Computed values

* zinc-blende BeS (F-43m, cubic), -1% uniaxial deformation along [001]: r2SCAN volume 14.4 Å3/atom
* HfZrGe2O8 (Pm): MACE-MPA-0 (machine-learned potential) (remark: without LO-TO splitting) top zone-centre optical mode 792 cm⁻¹
* tetragonal InBAs2 (P-4m2, tetragonal), biaxial ε_∥ = +3%, (001) plane: PET-OMAD-S (machine-learned potential) energy difference ΔE with respect to the unstrained lattice 10.17 meV/atom, direction-averaged in-plane stress σ_ip (positive for tension) 2.940 GPa
* orthorhombic Sn3SSe2 (Immm, orthorhombic): PET-MAD-S 1.6 (machine-learned potential) B_0 51 GPa
* Cu2GaAlTe4 (I-4), +2.4% uniaxial strain along [100]: PBE length of lattice vector c 12.04 Å, ρ 5.361 g/cm³, mean nearest-neighbor separation 2.625 Å, minimum distance from Cu to its nearest neighbors 2.606 Å, distance from copper to the furthest atom in its first coordination sphere 2.609 Å, mean lateral strain ε_lat -0.818 %
* Ag2ClBr (R-3m): PBE (remark: doubtful) ⟨ε_∞⟩ 5.453
* rhombohedral Cd2Zn2S3Se (R3m, rhombohedral): SevenNet-0+D3(BJ) (machine-learned potential) formation energy per atom -0.70 eV per atom
* trigonal GeSi5 (P3m1, trigonal), +2% strain along the [0001] axis, no transverse cell relaxation: PBE electron effective mass 0.28 m0